Within HSE06 hybrid DFT, Cd on Mg's site in MgO (Fm-3m) (neutral) is found to have a radial distance R of the 6 nearest O atoms from Cd of 2.22 Å and a harmonic cadmium–oxygen stretch constant for the 6 closest oxygen atoms of 5.6 eV/Å².

wurtzite AlN with Ga on 8.33% of the cation sites and Gd on 8.33% of the cation sites (stress-free, one quasi-random Al40Ga4Gd4N48 cell, single domain) was studied in DFT-LDA (remark: the same calculation in r2SCAN+rVV10 missed its lab check), where its piezoelectric coefficient d33 equals 7.1 pm/V, its piezoelectric coefficient d31 equals -3.0 pm/V, its piezoelectric coefficient d15 equals -4.4 pm/V and its clamped-film piezoelectric coefficient d33,f along c equals 4.94 pm/V.

the aqueous reaction H14F2Si10 (SMILES F[Si]1(F)[SiH]2[SiH2][SiH]3[SiH2][SiH]([SiH2]2)[SiH2][SiH]1[SiH2]3) + H2O2 → H14F2OSi10 (SMILES F[Si]1(F)O[SiH]2[SiH2][SiH]3[SiH2][SiH]([SiH2]2)[SiH2][SiH]1[SiH2]3) + H2O (non-ionized species at 1 mol·L⁻¹ in pure water, solvent not modeled explicitly) was studied in LC-ωPBE-D3(BJ)/SMD//B3LYP-D4 (remark: checked against only a few measurements), where its free energy of reaction ΔG_r (T = 25 °C) equals -508.3 kJ mol⁻¹.

The reaction Hf(MeCp)2Me(OMe) → Hf(MeCp)2(OMe)* + Me* (Hf(MeCp)2Me(OMe) = methoxo(methyl)bis(methylcyclopentadienyl)hafnium) at a full inhibitor layer of butanal (bound by butanal → C4H7O* + ½ H2; 3.8 per nm²) on clean ruthenium (0001) surface (cell footprint 1.57 nm²) was studied in optB88-vdW//r2SCAN+rVV10 (remark: not checked against measurements), where its E_TS − E(separated reactants) equals 0.65 eV, its energy barrier with respect to the adsorbed state equals 1.66 eV and its transition-state destabilization by the inhibitor (positive if raised), inhibited minus uninhibited surface at their respective best sites equals 1.95 eV.

Within GGA-PBEsol, C at the Σ5 (310)[001] symmetric tilt grain boundary in fcc Rh (one solute atom per 0.91 nm²) (remark: only its sign in r2SCAN was checked against measurements) is found to have a Rice-Wang change in cleavage work per impurity atom (negative when embrittling), impurity left in place on cleavage of -0.48 eV.

An N atom (in H6NSi2; bonded to 2 Si, and to Si of the surface) of reacted trisilylamine (split into H6NSi2 (on Si) and SiH3 (on O)) on dried amorphous SiO2 substrate with exposed, strained silicon sites and 1.4 × 10¹⁴ free OH groups per cm² (surface concentration Γ = 0.69 nm⁻²) was studied in r2SCAN+rVV10 (remark: one small patch, and a learned potential made the glass; the surface is metastable, as it has a lower form; other products may be lower), where its internuclear distance of the nitrogen-silicon bond equals 1.74 Å, its adsorbate–surface N–Si bond length equals 1.70 Å and its height z (z = 0 at the top heavy atom of the adsorbate-free surface) equals 0.6 Å.

Within ωB97M-V/SMD//B3LYP-D4 with no outer waters, the water-solvated [Ni(C2H4NO2)(OH)(H2O)3] complex (octahedral, triplet, ligand bound by 1 amine N and 1 carboxyl O; ligand, in any protonation state: glycinate) is found to have a Ni IAO atomic charge of 1.36 e, an intrinsic atomic orbital charge on the glycinate ligand of -0.75 e, an average intrinsic atomic orbital (IAO) charge per coordinated water molecule of 0.05 e, a net IAO charge on coordinated hydroxide of -0.76 e, a maximum hydrogen IAO charge of 0.428 e and a net spin population (α − β) on Ni of 1.75.

gaseous Mo(O)HCl⁺ (quartet, rearranged, cation of: chlorohydridooxomolybdenum) was studied in r2SCAN-D4//ωB97X-D3(BJ), where its electronic energy of the doublet relative to the quartet equals 0.30 eV.

a free-standing rutile (P42/mnm) SnO2(101) slab with 6 cation layers (biaxially strained by +2%, no adsorbates) was studied in r2SCAN+rVV10 (remark: not checked against measurements), where its effective coordination number (ECoN) of cation layer 1, counted from the surface (average of the two surfaces) equals 4.7, its effective coordination number (ECoN) of cation layer 2, counted from the surface (average of the two surfaces) equals 6.0 and its effective coordination number (ECoN) of cation layer 3, counted from the surface (average of the two surfaces) equals 6.0.

the gas-phase dissociative ionization e⁻ + IrCp(PF3) → Ir(PF3) + Cp⁺ + 2 e⁻ was studied in B2GP-PLYP-D3(BJ)//ωB97X-D3(BJ) (remark: not checked against measurements; a ground state's spin is unsure), where its reaction threshold energy from thermochemistry at 0 K equals 11.50 eV.

CF3COOH adsorbed on Si(111), with one H on each top Si atom (coverage 0.87 per nm², intact) was studied in RPBE-D3//r2SCAN+rVV10 (remark: not checked against measurements; at best metastable, as a reacted form is lower in r2SCAN+rVV10), where its adsorption energy E_ads (negative = exothermic) equals -0.21 eV.

The reaction O-H* + SiHCl3 → O-SiHCl2* + HCl on a-Si2N2O (NH2: 1.7 nm⁻², OH: 3.4 nm⁻², NH: 3.4 nm⁻²) (cell footprint 1.18 nm²) was studied in optB88-vdW//r2SCAN+rVV10 (remark: not checked against measurements; its edge-sharing tetrahedra may be unusually reactive; one patch of a glass that a learned potential made; the adsorbed by-product has given its proton to another atom; the slab has a lower form), where its adsorbed-product state energy with respect to the isolated reactants equals -1.41 eV and its by-product desorption energy equals 0.78 eV.

N2O on an amorphous HfO2 film surface with [OH] = 6.7 nm⁻² (adsorbed as the whole molecule, 0.84 per square nanometre) was studied in RPBE-D3//r2SCAN+rVV10 (remark: not checked against measurements; one small patch, and a learned potential made the glass), where its adsorption energy E_ads (negative = exothermic) equals -0.34 eV.

tetragonal P42/nmc ZrO2 with Ge substituting 9.38% of the cations (fully relaxed, single Zr29Ge3O64 SQS) was studied in r2SCAN+rVV10 (remark: this method missed its lab check; the cell is held, and may deform if free), where its average low-frequency dielectric constant at constant strain equals 37.1, its lowest principal static κ at fixed strain equals 19.3, its intermediate principal clamped static permittivity ε^S equals 42.4 and its largest principal static relative permittivity ε^S equals 49.8.

The step along [010] on the Al-ended (100) surface of NiAl (Pm-3m) (unreconstructed, one layer high, from the vicinal (501) surface with terraces 14.3 Å wide, second lowest-energy edge termination in PBEsol at midway chemical potentials, whose least coordinated atom is Al with 6 neighbours, with 0.5 more Al atoms per period than the crystal and its terraces would have) was studied in r2SCAN+rVV10 on rescaled PBEsol geometries (remark: this method missed its lab check; may include a rearrangement that the flat terrace's cell can't make), where its step formation energy per period at chemical potentials midway between the elemental limits equals 561 meV, its step energy per unit length at chemical potentials midway between the pure-element limits equals 196.5 meV/Å, its formation energy per step period at the chemical potential of elemental nickel equals 906 meV and its formation energy per step period at the chemical potential of elemental aluminum equals 217 meV.

an M-phase (P21/c) ZrO2 (100) film with 6 layers of metal ions and vacuum on both sides (Cl substituted for O at 2 Cl per O, 1 O replaced per 28 Å² on each face) was studied in HSE06 on r2SCAN+rVV10 geometries (remark: not checked against measurements), where its specific surface energy (mean of both faces, relative to the crystal and free HCl and H2O at 0 K) equals 0.89 J/m², its relative energy (references: monoclinic P21/c bulk, free HCl and free H2O, 0 K) equals 257.0 meV per cation, its reaction energy ΔE_r of the pristine film with HCl, releasing H2O, per O replaced by 2 Cl (negative if favourable) equals -1.266 eV, its absolute difference in E_vac between the top and bottom surfaces equals 0.00 eV and its IE shift vs. bare film (from bulk E_v, avg. of both faces) equals 1.14 eV.